ordered W0.25Mo0.75N (P-6m2), S_N (next to 3 Mo and 3 W), 6.25% S doping by PBEsol => N(E) within ~0.4 eV of E_F 0.430 states/eV per atom